| compound | symmetry | system | method | remark | result |
|---|---|---|---|---|---|
| monoclinic ZnCdMg₂Se₄ | Cm, no. 8 | - | DFT-PBEsol | - | lowest optical phonon at the zone centre (negative if imaginary) 42.00 cm⁻¹; mean electronic relative permittivity 5.938; long-wavelength refractive index (mean over directions) 2.437 |
| tetragonal Be₂CaPAs | I4mm, no. 107 | - | DFT-HSE06 | - | volume 16.5 Å³ per atom |
| rhombohedral IrBa | R3̄m, no. 166 | - | DFT (LDA) | doubtful | Drude plasma energy (along c) 2.223 eV |
| tetragonal SnZnCs₂Te₄ | I4̄2m, no. 121 | - | PET-OMat-S (machine-learned potential) | without LO-TO splitting | top optical phonon 191 cm⁻¹ |
| rhombohedral AlGaY₃Sb₅ | R3m, no. 160 | - | DFT-r2SCAN | - | energy of formation -0.51 eV per atom |
| trigonal NbHfLaO₆ | P3̄1c, no. 163 | (0001) plane strained biaxially by -1% | DFT-PBEsol | - | theoretical smallest direct gap 3.853 eV |
| Pt3Cu2Ga | P2/m | - | DFT-HSE06 | - | density of states within about 0.4 eV of the Fermi level 0.256 states/eV per atom |
| B2 CoSi | - | under +2.25% shear between [001] and [110] | DFT-PBEsol | - | lowest optical phonon at the zone centre (negative if imaginary) 254.5 cm⁻¹ |
| rhombohedral In₆NP₄As | R3, no. 146 | (0001) in-plane biaxial strain of +2%, no out-of-plane cell relaxation | GFN1-xTB (tight binding) | - | energy relative to the unstrained cell 8.467 meV/atom; mean in-plane stress, positive in tension 2.614 GPa |
| tetragonal CoMo | P4/mmm, no. 123 | - | AM05 | - | density of states within about 0.4 eV of the Fermi level 0.809 states/eV per atom |
| rhombohedral InB₃Sb₄ | R3m, no. 160 | at a pressure of 10 GPa | DFT-HSE06 | - | volume 19.1 Å³ per atom |
| NaLiZrF6 | P312 | - | DFT-PBEsol | - | energy of formation -3.38 eV per atom |